First-principles data

CsKH2Br4 in I422 by DFT-PBEsol (remark: doubtful) -> direction-averaged hole mass m_h (harmonic mean) 1.039 m_0
C28H14S2 in No. 2 by DFT-r2SCAN -> direction-averaged hole mass m_h (harmonic mean) 2.432 m_0
CClN in No. 59, at 1.5 GPa by r2SCAN+D3(BJ) (remark: doubtful) -> direction-averaged hole mass m_h (harmonic mean) 2.593 m_0
α-La2WO6, -0.75% biaxial strain in the (001) plane by rev-vdW-DF2 -> direction-averaged hole mass m_h (harmonic mean) 2.557 m_0
AgBC4N4 in No. 215, +1.6% uniaxial strain along [001], other dimensions held by DFT-HSE06 (remark: doubtful) -> direction-averaged hole mass m_h (harmonic mean) 5.142 m_0
C4H6N6S3 in No. 15 by r2SCAN+rVV10 -> direction-averaged hole mass m_h (harmonic mean) 2.183 m_0
scheelite LuNbO4 by DFT-r2SCAN -> direction-averaged hole mass m_h (harmonic mean) 2.060 m_0
Zn3CrO6 in No. 146 by OFR2 -> direction-averaged hole mass m_h (harmonic mean) 0.801 m_0, median optical transition energy E_med 2.310 eV
Rb4NaH5 in No. 166 by DFT-PBEsol (remark: doubtful) -> direction-averaged hole mass m_h (harmonic mean) 1.455 m_0
Fr2PdF6 in No. 225 by DFT-r2SCAN -> direction-averaged hole mass m_h (harmonic mean) 3.599 m_0, median optical transition energy E_med 11.16 eV
PbCdSe2 in No. 186, -4.5% uniaxial strain along [11-20], other dimensions held by DFT (LDA) -> direction-averaged hole mass m_h (harmonic mean) 0.877 m_0, energy difference ΔE with respect to the unstrained lattice 9.636 meV/atom, uniaxial stress σ (positive in tension) -2.360 GPa
C18H8N4O2 in No. 12 by r2SCAN+D3(BJ) (remark: doubtful) -> direction-averaged hole mass m_h (harmonic mean) 1.924 m_0
Cl in No. 64, at 3 GPa by r2SCAN+D3(BJ) (remark: doubtful) -> direction-averaged hole mass m_h (harmonic mean) 3.070 m_0
Sc2BiSbTe6 in No. 8 by rVV10 -> direction-averaged hole mass m_h (harmonic mean) 0.477 m_0, G_Hill 20.04 GPa, polycrystalline Young's modulus (Hill) 50.37 GPa, VRH Poisson's ratio 0.257
LiCaFeO3 in No. 5 by DFT-HSE06 -> direction-averaged hole mass m_h (harmonic mean) 2.805 m_0, highest spin moment of any atom 4.154 μ_B
Ca4Bi2O in No. 139, +1.2% shear strain between [001] and [100] by DFT-PBEsol -> direction-averaged hole mass m_h (harmonic mean) 0.179 m_0, energy difference ΔE with respect to the unstrained lattice 0.281 meV/atom, stress in shear 0.291 GPa